DFT results

Crystal  Case  Method  Remark  Bulk-to-free-surface segregation energy of a substitutional solute, bulk TiSi2 to TiSi2 fracture surface (negative ⇒ segregation favoured) [eV]
Mn replacing Si at the Ta-terminated WC-type TaN(0001)/C54 TiSi2(001) coincidence interface  one solute atom per 1.38 nm², matched at 7:19 surface cells, rotated by 4.2°, TaN strained by -1.2% and -1.8%, with a the shortest axis and c the longest  r2SCAN meta-GGA  not checked against measurements; an idealized interface, with no sites tried inside the TaN; may depend strongly on the coverage; the host has moments that may be an artifact; the conductor would break within itself first  -1.78